Calculated properties

crystal	space group	functional	result
ZrS3	#11	r2SCAN+rVV10	rms displacement at 298 K (Zr, a) 0.083 Å; rms displacement at 298 K (Zr, b) 0.066 Å; rms displacement at 298 K (Zr, c) 0.086 Å; rms displacement at 298 K (S, a) 0.094 Å; rms displacement at 298 K (S, b) 0.094 Å; rms displacement at 298 K (S, c) 0.101 Å
Na3BeAlSi2O8	#18	DFT-r2SCAN	rms displacement at 298 K (Al, a) 0.068 Å; rms displacement at 298 K (Al, b) 0.071 Å; rms displacement at 298 K (Al, c) 0.074 Å; rms displacement at 298 K (Si, a) 0.069 Å; rms displacement at 298 K (Si, b) 0.068 Å; rms displacement at 298 K (Si, c) 0.067 Å
Ba3Mn2S6	#139	r2SCAN+rVV10	rms displacement at 298 K (Ba, c) 0.096 Å; rms displacement at 298 K (Ba, perpendicular to c) 0.103 Å; rms displacement at 298 K (Mn, c) 0.095 Å; rms displacement at 298 K (Mn, perpendicular to c) 0.089 Å; rms displacement at 298 K (S, c) 0.109 Å; rms displacement at 298 K (S, perpendicular to c) 0.105 Å
perovskite HoScO3	-	DFT-r2SCAN	rms displacement at 298 K (Ho, a) 0.061 Å; rms displacement at 298 K (Ho, b) 0.083 Å; rms displacement at 298 K (Ho, c) 0.070 Å; rms displacement at 298 K (Sc, a) 0.061 Å; rms displacement at 298 K (Sc, b) 0.064 Å; rms displacement at 298 K (Sc, c) 0.063 Å
ZnAu2F8	#14	DFT-r2SCAN	rms displacement at 298 K (F, a) 0.133 Å; rms displacement at 298 K (F, b) 0.162 Å; rms displacement at 298 K (F, c) 0.131 Å
C8H8N2Na2O14U	#2	r2SCAN+U	rms displacement at 298 K (C, a) 0.120 Å; rms displacement at 298 K (C, b) 0.117 Å; rms displacement at 298 K (C, c) 0.114 Å; rms displacement at 298 K (O, a) 0.156 Å; rms displacement at 298 K (O, b) 0.158 Å; rms displacement at 298 K (O, c) 0.151 Å
MnAuO3	#11	r2SCAN+U	rms displacement at 298 K (O, a) 0.097 Å; rms displacement at 298 K (O, b) 0.073 Å; rms displacement at 298 K (O, c) 0.094 Å
scheelite-type UGeO4	-	r2SCAN+U	rms displacement at 298 K (U, c) 0.062 Å; rms displacement at 298 K (U, perpendicular to c) 0.060 Å; rms displacement at 298 K (Ge, c) 0.068 Å; rms displacement at 298 K (Ge, perpendicular to c) 0.056 Å; rms displacement at 298 K (O, c) 0.083 Å; rms displacement at 298 K (O, perpendicular to c) 0.079 Å
Ba2BeP2	#72	r2SCAN+rVV10	rms displacement at 298 K (P, a) 0.102 Å; rms displacement at 298 K (P, b) 0.101 Å; rms displacement at 298 K (P, c) 0.091 Å
Mg2GaCr3S8	#166	DFT-r2SCAN	rms displacement at 298 K (S, c) 0.084 Å; rms displacement at 298 K (S, perpendicular to c) 0.083 Å
Ca3ZnGe5O14	#150	DFT-r2SCAN	rms displacement at 298 K (Ca, c) 0.084 Å; rms displacement at 298 K (Ca, perpendicular to c) 0.101 Å; rms displacement at 298 K (Zn, c) 0.074 Å; rms displacement at 298 K (Zn, perpendicular to c) 0.095 Å; rms displacement at 298 K (Ge, c) 0.075 Å; rms displacement at 298 K (Ge, perpendicular to c) 0.082 Å
Ag3TaTe2Se2	#35	r2SCAN+rVV10	rms displacement at 298 K (Ag, a) 0.172 Å; rms displacement at 298 K (Ag, b) 0.175 Å; rms displacement at 298 K (Ag, c) 0.178 Å; rms displacement at 298 K (Ta, a) 0.111 Å; rms displacement at 298 K (Ta, b) 0.112 Å; rms displacement at 298 K (Ta, c) 0.116 Å
orthorhombic TbMnO3	-	r2SCAN+U	rms displacement at 298 K (O, a) 0.078 Å; rms displacement at 298 K (O, b) 0.074 Å; rms displacement at 298 K (O, c) 0.073 Å
Gd3ONSe2	C2/m	DFT-r2SCAN	rms displacement at 298 K (N, a) 0.077 Å; rms displacement at 298 K (N, b) 0.079 Å; rms displacement at 298 K (N, c) 0.087 Å; rms displacement at 298 K (Se, a) 0.108 Å; rms displacement at 298 K (Se, b) 0.080 Å; rms displacement at 298 K (Se, c) 0.092 Å
FeZr6Cl14	#64	r2SCAN+rVV10	rms displacement at 298 K (Fe, a) 0.086 Å; rms displacement at 298 K (Fe, b) 0.085 Å; rms displacement at 298 K (Fe, c) 0.084 Å; rms displacement at 298 K (Zr, a) 0.102 Å; rms displacement at 298 K (Zr, b) 0.100 Å; rms displacement at 298 K (Zr, c) 0.100 Å
BaCdPF	P4/nmm	DFT-r2SCAN	rms displacement at 298 K (Ba, c) 0.102 Å; rms displacement at 298 K (Ba, perpendicular to c) 0.098 Å; rms displacement at 298 K (Cd, c) 0.118 Å; rms displacement at 298 K (Cd, perpendicular to c) 0.100 Å; rms displacement at 298 K (P, c) 0.102 Å; rms displacement at 298 K (P, perpendicular to c) 0.096 Å
WRu3	P-6m2	DFT-r2SCAN	rms displacement at 298 K (W, c) 0.060 Å; rms displacement at 298 K (W, perpendicular to c) 0.060 Å; rms displacement at 298 K (Ru, c) 0.057 Å; rms displacement at 298 K (Ru, perpendicular to c) 0.054 Å
La2TiS5	#62	DFT-r2SCAN	rms displacement at 298 K (S, a) 0.090 Å; rms displacement at 298 K (S, b) 0.083 Å; rms displacement at 298 K (S, c) 0.087 Å
Mg2MoO4	P4122	r2SCAN+U	rms displacement at 298 K (Mg, c) 0.075 Å; rms displacement at 298 K (Mg, perpendicular to c) 0.071 Å; rms displacement at 298 K (Mo, c) 0.058 Å; rms displacement at 298 K (Mo, perpendicular to c) 0.061 Å; rms displacement at 298 K (O, c) 0.074 Å; rms displacement at 298 K (O, perpendicular to c) 0.072 Å
Ba3CrSn2O9	#12	r2SCAN+U	rms displacement at 298 K (Sn, a) 0.050 Å; rms displacement at 298 K (Sn, b) 0.050 Å; rms displacement at 298 K (Sn, c) 0.050 Å; rms displacement at 298 K (O, a) 0.082 Å; rms displacement at 298 K (O, b) 0.082 Å; rms displacement at 298 K (O, c) 0.082 Å
ordered Sr0.75Ca0.25S	#65	r2SCAN+rVV10	rms displacement at 298 K (S, a) 0.090 Å; rms displacement at 298 K (S, b) 0.091 Å; rms displacement at 298 K (S, c) 0.090 Å
ZnMnGa4S8	#5	DFT-r2SCAN	rms displacement at 298 K (Ga, a) 0.100 Å; rms displacement at 298 K (Ga, b) 0.095 Å; rms displacement at 298 K (Ga, c) 0.098 Å; rms displacement at 298 K (S, a) 0.101 Å; rms displacement at 298 K (S, b) 0.101 Å; rms displacement at 298 K (S, c) 0.098 Å
NaBa3TaS6	R-3c	r2SCAN+rVV10	rms displacement at 298 K (S, c) 0.097 Å; rms displacement at 298 K (S, perpendicular to c) 0.099 Å
AgMg2InS4	Cm	DFT-r2SCAN	rms displacement at 298 K (In, a) 0.119 Å; rms displacement at 298 K (In, b) 0.115 Å; rms displacement at 298 K (In, c) 0.132 Å; rms displacement at 298 K (S, a) 0.124 Å; rms displacement at 298 K (S, b) 0.126 Å; rms displacement at 298 K (S, c) 0.126 Å